DFT results

Calculations on Li₃SbS₄ (#31) with PBEsol yield an energy of formation of -0.9 eV/atom.
With LAK, we obtain for Cu3ScIn2O6 (C2/m) (remark: doubtful: it includes the strain energy of another functional's geometry) an energy of formation of -1.9 eV/atom.